{"compound": "Hf4ZrTi2IrSi8", "space_group": "Pm, No. 6", "method": "PBEsol", "near-Fermi-level density of states (DOS, window half-width ≈ 0.4 eV) [states/eV per atom]": 0.429}
{"compound": "HfGeO4", "space_group": "Cmmm, No. 65", "method": "MACE-MPA-0+D3(BJ) (machine-learned potential)", "lowest optical-branch frequency at the BZ center (negative for an imaginary mode) [cm^-1]": 121.2}
{"compound": "ordered InP0.8As0.2(100) slab", "space_group": "Imm2, No. 44", "system": "6.4 Å thin film", "method": "PBE", "E_surf [J/m^2]": 0.60}
{"compound": "Cd2Zn8Te3S3Se4", "space_group": "Pm, No. 6", "method": "PET-OMat-S (machine-learned potential)", "vt (polycrystal) [km/s]": 2.130, "Debye characteristic temperature from elastic data [K]": 241.1}
{"compound": "Na2LiSbO4", "space_group": "P-6m2, No. 187", "method": "PBEsol", "a-axis lattice constant [Å]": 3.611, "lattice constant c [Å]": 9.247, "density [g/cm3]": 3.796, "mean nearest-neighbour (NN) spacing [Å]": 2.069, "minimum atomic pair distance r_min [Å]": 1.865}
{"compound": "NaBa2O6Cl", "space_group": "Fm-3m, No. 225", "method": "r2SCAN", "remark": "doubtful: it includes the strain energy of another functional's geometry", "E_f [eV/atom]": -1.37}
{"compound": "ordered Cd0.5Zn0.5Te(110) slab", "space_group": "I-42d, No. 122", "system": "8.9 Å thin film", "method": "PBEsol", "VBM depth below vacuum [eV]": 5.25}
{"compound": "θ-Al2O3", "space_group": "C2/m", "system": "(100) surface, 17.4 Å film", "method": "PBE", "VBM depth below vacuum [eV]": 6.83}
{"compound": "RbLiSe", "space_group": "P4/nmm", "system": "Cd substituting for Li, 1 in 8", "method": "PBEsol", "calculated largest energy gap near the Fermi level [eV]": 1.772, "calculated HOMO-LUMO gap [eV]": 0.000}
{"compound": "ordered Sn0.125Si0.375Ge0.5", "space_group": "P-43m, No. 215", "method": "LDA", "bulk modulus B0 [GPa]": 77}
{"compound": "Mo2S3Te", "system": "sheet", "method": "HSE06", "calculated band gap [eV]": 1.92}
{"compound": "Hf6Te5SeS6", "system": "two-dimensional crystal", "method": "MACE-MPA-0 (machine-learned potential)", "E_f [eV/atom]": -1.26}